compound  symmetry  system  theory  remark  result
C15 Co2Ti  Fd-3m, #227  Sb_Co, substituted fraction x = 1/16  r2SCAN  -  density of states within about 0.4 eV of the Fermi level 1.281 states/eV per atom
Ta2AlC MAX phase  P63/mmc  Sc substituting for Ta, 1 in 16  HISS  -  density of states within about 0.4 eV of the Fermi level 0.223 states/eV per atom
PtPd3Y6La4  P1, #1  -  PET-OMat-S (machine-learned potential)  -  volume 28.5 Å³/atom
AlCo  P2_13, #198  -  PBEsol  -  density of states within about 0.4 eV of the Fermi level 0.944 states/eV per atom
PtPd3Bi8  R-3  Ag substituting for Bi (next to 1 Bi and 3 Pd), 1 in 16  r²SCAN+SOC  doubtful: it includes the strain energy of another functional's geometry  substitution energy 0.96 eV
VTa2O6  C2/m, #12  F_O (next to 1 Ta), substituted fraction x = 1/24  PBEsol+DMFT  -  largest lasting moment of a d shell in the paramagnet 2.968 μB; largest instantaneous moment of a d shell 3.036 μB
Ru3TiP2  Pmc2_1, #26  -  PBEsol  -  density of states within about 0.4 eV of the Fermi level 0.480 states/eV per atom
Zn2AgSc4Mg  R-3m, #166  (11-20) slab, t_film = 9.6 Å  HSE06  -  calculated band gap 0.00 eV
Cu2Sr3Ge3  Cmcm, #63  (110) slab, t_film = 7.9 Å  AM05  -  calculated band gap 0.00 eV
FePt5  P-62m  (10-10) surface, 4.1 Å film  PBEsol  -  work function 5.31 eV
SiGeBi2Te6  P31m  -  r²SCAN+D3(BJ)  -  hole mass (harmonic mean over directions) 0.601 m_e; shear modulus (Hill average) 12.66 GPa; Young's modulus (Hill average) 32.06 GPa; energy of mixing from SiBiTe3 and GeBiTe3 in the P-31m structure 0.002 meV/atom; Poisson's ratio (Hill average) 0.266
IrSn  P-3m1  Er substituting for Ir, 1 in 18  PBEsol  -  density of states within about 0.4 eV of the Fermi level 0.559 states/eV per atom; spin polarisation near the Fermi level -21.45 %; net spin moment of the cell 2.507 μB; largest spin moment on one atom 2.530 μB
ZrTe2  C2/m  (010) surface, 7.7 Å film  optB88-vdW  doubtful: it includes the strain energy of another functional's geometry  surface energy 0.95 J/m2
Cu3K3P2  R-3m, #166  V_Cu^{0}, pure-element reservoirs, 32-atom supercell  PBEsol  -  formation energy 1.16 eV
HfLa4As5  I4, #79  (100) slab, t_film = 4.7 Å  HISS  -  work function 3.14 eV
Al3Co3Si  R-3m, #166  Bi_Si, substituted fraction x = 1/4  HSEsol  doubtful  net spin moment of the cell 7.311 μB